DFT results

theta-Al2O3 (space group C2/m), Hf on Al's site next to a vacancy of Al, charge +1, spin 3/2, on the Al site with 4 O at a mean 1.77 Å and the Al site with 4 O at a mean 1.77 Å, about Cs symmetry, nucleus: O with 1 Al at 1.81 Å and 1 Hf at 1.98 Å, 2.92 Å from the atom with the most spin / HSE06 (remark: the ground state is unsure) / net p spin on the atom (in its PAW sphere): 0.592 electrons
baddeleyite (ZrO₂), Ti-for-Zr substitution neighboring an O vacancy, charge 0, spin 1, on the O site with 3 Zr at a mean 2.09 Å, about C1 symmetry, nucleus: O with 3 Zr at 2.06 to 2.12 Å, 3.67 Å from the atom with the most spin / HSE06 / net p spin on the atom (in its PAW sphere): 0.009 electrons
monoclinic HfO2 (space group P21/c), Ba on Hf's site next to F on O's site, charge 0, spin 1/2, on the O site with 3 Hf at a mean 2.08 Å, about C1 symmetry, nucleus: O with 3 Hf at 2.05 to 2.11 Å, 2.66 Å from the atom with the most spin / HSE06 (remark: this charge is never the stable one) / net p spin on the atom (in its PAW sphere): 0.019 electrons
cubic Y₂O₃ (space group Ia-3), Zr-for-Y substitution, charge 0, spin 1/2, on the Y site with 6 O at a mean 2.28 Å, about C3 symmetry, nucleus: O with 4 Y at 2.24 to 2.31 Å, 4.09 Å from the atom with the most spin, mean of 3 alike / HSE06 / net p spin on the atom (in its PAW sphere): 0.007 electrons
wurtzite AlN (space group P63mc), Ge on Al's site next to S on N's site, charge -1, spin 1/2, about Cs symmetry, nucleus: N with 4 Al at 1.86 to 1.92 Å, 3.11 Å from the atom with the most spin, mean of 2 alike / HSE06 / net p spin on the atom (in its PAW sphere): 0.009 electrons
beta-Ga2O3 (space group C2/m), Zr on Ga's site next to interstitial O, charge 0, spin 1/2, on the Ga site with 6 O at a mean 2.00 Å, about C1 symmetry, nucleus: O with 2 Ga at 1.86 to 1.92 Å, 1 O at 2.05 Å and 1 Zr at 2.06 Å, 2.05 Å from the atom with the most spin / HSE06 (remark: this charge is never the stable one) / net p spin on the atom (in its PAW sphere): 0.232 electrons